| Compound | Space group | Theory | Mean atomic volume [Å³/atom] |
|---|---|---|---|
| NaBaCoH6 | P63mc, #186 | DFT-r2SCAN | 11 |